First-principles data

According to DFT-r2SCAN, the yttrium scandium aluminum nitride Y$_{2}$ScAlN$_{4}$ (Cmmm) has a ΔH$_{f}$ of -1.65 eV per atom.
At the WC level, the lithium barium ruthenium oxide LiBa$_{2}$RuO$_{6}$ (Fm$\bar{3}$m) shows a ΔH$_{f}$ of -2.10 eV per atom.
At the DFT-r2SCAN level, WSe3 (C2/m) (remark: doubtful: it includes the strain energy of another functional's geometry) shows a ΔH$_{f}$ of -0.10 eV per atom.
According to PET-MAD-S 1.6 (machine-learned potential), Pb$_{3}$MgS$_{3}$Se (Pmmm) has a ΔH$_{f}$ of -0.86 eV per atom.